First-principles data

formula	case	theory	remark	result
protolysis reaction AlF3(g) + (CH3)2NNH2(g) → Al(CH3N(CH3)NH)F2(g) + HF(g)	-	ωB97X-D3(BJ)	-	newly formed Al–N bond distance in product 1 1.79 Å; Mayer bond order between the newly bonded Al and N atoms in the first product 1.48; Hirshfeld charge q(Al) in the first product 0.63 e; length of the newly formed H–F bond in the second product 0.93 Å; MBO(H–F) for the new bond in the second product 0.97
reactant complex of the gas-phase ligand exchange Ti(N(CH3)2)4 + Al(CH3)3 → Ti(N(CH3)2)3(CH3) + Al(N(CH3)2)(CH3)2	singlet	ωB97X-D3(BJ)	-	separation of the aluminum and nitrogen atoms between which the reaction forms a bond 2.02 Å; Al-N Mayer bond order (bond formed by the reaction) 0.43
the transition state of the gas-phase ligand exchange Ru(Me-amd)2(CO)2 + AlH3 → RuH(Me-amd)(CO)2 + AlH2(Me-amd)	singlet path, step 1 of 2; Me-amd: N,N'-dimethylacetamidinate	ωB97X-D3(BJ)	-	separation of the aluminum and nitrogen atoms between which the reaction forms a bond 1.96 Å; Al-N Mayer bond order (bond formed by the reaction) 0.56
intermediate of the gas-phase ligand exchange Ti(N(CH3)2)4 + AlH(CH3)2 → TiH(N(CH3)2)3 + Al(N(CH3)2)(CH3)2	singlet, with both the old and the new bonds	ωB97X-D3(BJ)	-	separation of the aluminum and nitrogen atoms between which the reaction forms a bond 1.93 Å; Al-N Mayer bond order (bond formed by the reaction) 0.57
transition state in the aqueous cleavage of the Al-N bond of Al(OH)2(H2O)-NHAl(OH)2(H2O) (a cluster model of AlN) by OH⁻	3 further explicit waters, etchant at 1 mol/L, hydrolysis; at this point: Al-N breaks	B3LYP-D4/C-PCM	-	r(Al–N_leaving) 2.892 Å; modulus of the imaginary frequency ω$_i$ 131 cm⁻¹
first transition state in the aqueous cleavage of the Al-N bond of [Al(OH)3-NH2]⁻ (a cluster model of AlN in an alkali) by HCl	3 further explicit waters, etchant at 1 mol/L, its parts already together, a path on which the metal first binds the new group; at this point: Al-Cl forms	B3LYP-D4/C-PCM	-	r(Al–N_leaving) 1.953 Å; modulus of the imaginary frequency ω$_i$ 32 cm⁻¹; Al-Cl distance (forming bond) 3.347 Å; angle between the incoming and leaving groups at the reaction center 164 °
the second transition state in the aqueous cleavage of the Al-N bond of [Al(OH)3-NH2]⁻ (a cluster model of AlN in an alkali) by HF with H3O⁺	3 further explicit waters, etchant at 1 mol/L, its parts already together, a path on which the metal first binds the new group; at this point: Al-N breaks	B3LYP-D4/C-PCM	-	r(Al–N_leaving) 3.042 Å; modulus of the imaginary frequency ω$_i$ 143 cm⁻¹
the transition state of the gas-phase ligand exchange Ru(Me-amd)2(CO)2 + Al(CH3)3 → Ru(Me-amd)(CH3)(CO)2 + Al(Me-amd)(CH3)2	singlet path, step 2 of 2; Me-amd: N,N'-dimethylacetamidinate	ωB97X-D3(BJ)	-	separation of the aluminum and nitrogen atoms between which the reaction forms a bond 1.91 Å; Al-N Mayer bond order (bond formed by the reaction) 0.92
second transition state in the aqueous cleavage of the Al-N bond of [Al(OH)3-NH2]⁻ (a cluster model of AlN in an alkali) by F⁻	3 further explicit waters, etchant at 1 mol/L, a path on which the metal first binds the new group; at this point: Al-N breaks	B3LYP-D4/C-PCM	continuum solvation is poor at so high a charge	r(Al–N_leaving) 2.780 Å; modulus of the imaginary frequency ω$_i$ 109 cm⁻¹
second transition state in the aqueous cleavage of the Al-N bond of [Al(OH)3-NH2]⁻ (a cluster model of AlN in an alkali) by H2O2 (keeping its O-O bond)	3 further explicit waters, etchant at 1 mol/L, a path on which the metal first binds the new group; at this point: Al-N breaks	B3LYP-D4/C-PCM	-	r(Al–N_leaving) 3.088 Å; modulus of the imaginary frequency ω$_i$ 124 cm⁻¹